Calculations on neutral interstitial Li (Liᵢ) in RbCsTeF₆ (P3) (supercell of 27 atoms) with HSE06 hybrid DFT (remark: doubtful) yield a largest spin moment on one atom of 0.246 μB.
With HSEsol, we obtain for PrSF (P4/nmm) a largest spin moment on one atom of 1.939 μB.
Calculations on a (001)-oriented surface of CsVS₂ (cesium vanadium sulfide) (C2/c) (d_slab = 10.3 Å) with r2SCAN meta-GGA yield a largest spin moment on one atom of 2.053 μB.
With HSE06 hybrid DFT, we obtain for a (112̄0)-oriented surface of caesium nickel bromide (P6₃/mmc) (d_slab = 7.4 Å) a largest spin moment on one atom of 1.650 μB.
Calculations on gadolinium orthoaluminate perovskite with TASK yield a largest spin moment on one atom of 6.750 μB. Experimentally, it has an ordered moment of 6.1 μB (for Gd, below 0.83 of the Néel temperature, neutron diffraction).
With GGA-PBEsol, we obtain for Co₄B₆O₁₃ (I4̄3m) (remark: not the ground state) a largest spin moment on one atom of 2.446 μB.
Calculations on F substituting for O (next to 1 H and 1 P) in ferroelectric RbH2PO4 (Fdd2) (1 in 16) with mTASK yield a largest spin moment on one atom of 0.028 μB.
With HISS, we obtain for rubidium nickel tribromide (P6₃/mmc) (remark: not the ground state) a largest spin moment on one atom of 1.687 μB.